{"compound": "Sr5Cu2O8", "space_group": "I4/mmm", "method": "r2SCAN + spin-orbit coupling", "SOC-induced valence-band spin splitting [meV]": 0.00, "α (VB spin splitting) [eV Å]": 0.00, "conduction-band spin splitting [meV]": 0.00, "spin-splitting coefficient αCB [eV Å]": 0.00}
{"compound": "BiCdO₂F", "space_group": "#11", "method": "r2SCAN + spin-orbit coupling", "SOC-induced valence-band spin splitting [meV]": 0.00, "α (VB spin splitting) [eV Å]": 0.00, "conduction-band spin splitting [meV]": 0.00, "spin-splitting coefficient αCB [eV Å]": 0.00}
{"compound": "C12H14BiBr5N2", "space_group": "P21/c", "method": "r2SCAN + spin-orbit coupling", "SOC-induced valence-band spin splitting [meV]": 0.00, "α (VB spin splitting) [eV Å]": 0.00, "conduction-band spin splitting [meV]": 0.00, "spin-splitting coefficient αCB [eV Å]": 0.00}
{"compound": "CsTl₅O₈", "space_group": "#12", "method": "r2SCAN + spin-orbit coupling", "SOC-induced valence-band spin splitting [meV]": 0.00, "α (VB spin splitting) [eV Å]": 0.00, "conduction-band spin splitting [meV]": 0.00, "spin-splitting coefficient αCB [eV Å]": 0.00}
{"compound": "AlCl4", "space_group": "P-1", "method": "r2SCAN + spin-orbit coupling", "SOC-induced valence-band spin splitting [meV]": 0.00, "α (VB spin splitting) [eV Å]": 0.00, "conduction-band spin splitting [meV]": 0.00, "spin-splitting coefficient αCB [eV Å]": 0.00}
{"compound": "BiSb3Te6", "space_group": "Cm", "method": "r2SCAN + spin-orbit coupling", "SOC-induced valence-band spin splitting [meV]": 61, "conduction-band spin splitting [meV]": 14}
{"compound": "C14H17ClN2", "space_group": "P-1", "method": "r2SCAN + spin-orbit coupling", "SOC-induced valence-band spin splitting [meV]": 0.00, "α (VB spin splitting) [eV Å]": 0.00, "conduction-band spin splitting [meV]": 0.00, "spin-splitting coefficient αCB [eV Å]": 0.00}
{"compound": "Ba₂YTaS₆", "space_group": "#225", "method": "r2SCAN + spin-orbit coupling", "SOC-induced valence-band spin splitting [meV]": 0.00, "α (VB spin splitting) [eV Å]": 0.00, "split-off gap in the conduction band [eV]": 0.21, "conduction-band spin splitting [meV]": 0.00, "spin-splitting coefficient αCB [eV Å]": 0.00}
{"compound": "Sr₂SnF₈", "space_group": "#12", "method": "r2SCAN + spin-orbit coupling", "SOC-induced valence-band spin splitting [meV]": 0.00, "α (VB spin splitting) [eV Å]": 0.00, "conduction-band spin splitting [meV]": 0.00, "spin-splitting coefficient αCB [eV Å]": 0.00}
{"compound": "PaOSCl", "space_group": "R3m", "method": "r2SCAN + spin-orbit coupling", "SOC-induced valence-band spin splitting [meV]": 0.00, "conduction-band spin splitting [meV]": 200}
{"compound": "thallium(III) sulfide (Tl₂S₃)", "space_group": "#36", "method": "r2SCAN + spin-orbit coupling", "SOC-induced valence-band spin splitting [meV]": 3, "conduction-band spin splitting [meV]": 0.00, "spin-splitting coefficient αCB [eV Å]": 0.17}
{"compound": "SrCdOSe", "space_group": "P63mc", "method": "r2SCAN + spin-orbit coupling", "SOC-induced valence-band spin splitting [meV]": 0.00, "conduction-band spin splitting [meV]": 0.00, "spin-splitting coefficient αCB [eV Å]": 0.19}
{"compound": "K₅HCl₄", "space_group": "#166", "method": "r2SCAN + spin-orbit coupling", "SOC-induced valence-band spin splitting [meV]": 0.00, "α (VB spin splitting) [eV Å]": 0.00, "conduction-band spin splitting [meV]": 0.00, "spin-splitting coefficient αCB [eV Å]": 0.00}
{"compound": "BYF (BaY₂F₈)", "space_group": "#121", "method": "r2SCAN + spin-orbit coupling", "SOC-induced valence-band spin splitting [meV]": 5, "conduction-band spin splitting [meV]": 0.00}
{"compound": "NH4Zr2(PO4)3", "space_group": "R3c", "method": "r2SCAN + spin-orbit coupling", "SOC-induced valence-band spin splitting [meV]": 0.00, "conduction-band spin splitting [meV]": 0.00}
{"compound": "SrCeBr₆", "space_group": "#12", "method": "r2SCAN + spin-orbit coupling", "SOC-induced valence-band spin splitting [meV]": 0.00, "α (VB spin splitting) [eV Å]": 0.00, "conduction-band spin splitting [meV]": 0.00, "spin-splitting coefficient αCB [eV Å]": 0.00}